Task: estimate the r2SCAN+D3(BJ) result for C50H60N4S2 (P-1) (at 2 GPa) (remark: doubtful: two programs disagree under rVV10).
Answer: (V − V_0)/V_0 -11.22 %

Task: estimate the DFT-r2SCAN result for PdTbC2 (Amm2).
Answer: volume 14 Å³/atom

Q: What does BLYP give for Ca2LuNi7P3 (I-4m2)?
A: The computed E_gap is 0.0 eV.

Task: estimate the DFT-r2SCAN result for PbGe2Cl6 (C2/m) (-3% [100] uniaxial strain, lateral dimensions fixed).
Answer: computed direct gap E_g,dir 3.136 eV

Task: estimate the PET-OMat-S (machine-learned potential) result for Pd3Ru (Pm-3m).
Answer: polycrystalline shear modulus in the Voigt-Reuss-Hill approximation 75.86 GPa, polycrystalline Young's modulus (Hill) 199.4 GPa, second-order elastic constant C11 245.2 GPa, second-order elastic constant C12 146.0 GPa, second-order elastic constant C44 100.9 GPa and Poisson's ratio (Voigt–Reuss–Hill average) 0.314

Q: What does DFT-PBEsol give for NaCl-type BiPu?
A: The compression modulus is 58 GPa.
As measured, BiPu (Fm-3m) has a bulk modulus of 61 GPa (NaCl type).

Q: What does DFT-r2SCAN give for SrZnYTaO6 (F-43m)?
A: The computed direct gap E_g,dir is 3.286 eV.

Task: estimate the BEEF-vdW result for CoSc2Mg2 (I4/mmm) (pressurized to 8 GPa).
Answer: computed E_gap 0.0 eV